Calculations on NdIr2Ge2 (P4/nmm) with HISS yield a density of states within about 0.2 eV of the Fermi energy of 0.402 states/eV per atom, a spin polarization around the Fermi energy of -2.02 % and a largest on-site spin moment of 3.038 Bohr magnetons.

Calculations on indium incorporated on the tin sublattice in ZnSnPSb (I212121) (1 in 8) with r2SCAN yield a ΔE_sub of -0.2 eV.